Computed values

- B₂CoFe₂Ni (#28), +1% biaxial strain in the (001) plane: PET-OMat-S (machine-learned potential) volume 9.0 Å³ per atom